{"compound": "RuLiSi₂O₆", "space_group": "R3, no. 146", "method": "SOGGA", "magnetic moment [μB/atom]": 0.10}
{"compound": "Fe₂MgO₃", "space_group": "C2/m, no. 12", "method": "PBEsol", "magnetic moment [μB/atom]": 1.33}
{"compound": "NiPt₂Fe", "space_group": "P4/mmm, no. 123", "system": "(001) biaxial strain, ε = -1.5%", "method": "LDA", "magnetic moment [μB/atom]": 1.13}
{"compound": "GaIrCaSrO₆", "space_group": "Cm, no. 8", "system": "ε_[001] = +1%, uniaxial", "method": "HSE06", "magnetic moment [μB/atom]": 0.20}
{"compound": "ordered PtCoSi₀.₇₅Ge₀.₂₅", "space_group": "Pm, no. 6", "method": "r²SCAN", "magnetic moment [μB/atom]": 0.36}
{"compound": "CrGa₂TeO₈", "space_group": "Cmmm, no. 65", "system": "(001) biaxial strain, ε = +1.2%", "method": "LAK", "magnetic moment [μB/atom]": 0.17}
{"compound": "hematophanite-type Fe₃Pb₄O₈Br", "system": "at 3 GPa", "method": "PBEsol", "magnetic moment [μB/atom]": 0.70}
{"compound": "Cr3Ge", "space_group": "Fm-3m", "method": "r²SCAN", "magnetic moment [μB/atom]": 0.50}
{"compound": "CuPtO₄", "space_group": "I4₁md, no. 109", "method": "PBEsol", "magnetic moment [μB/atom]": 0.09}
{"compound": "AlMn₄Hf₃", "space_group": "R3̄m, no. 166", "method": "r²SCAN", "magnetic moment [μB/atom]": 0.92}
{"compound": "Cu₂PuSi₂", "space_group": "I4/mmm, no. 139", "method": "LDA", "magnetic moment [μB/atom]": 0.00}
{"compound": "ZrMnTe4", "space_group": "P-3m1", "system": "on the lattice of TiMnTe4", "method": "HSE06", "magnetic moment [μB/atom]": 0.51}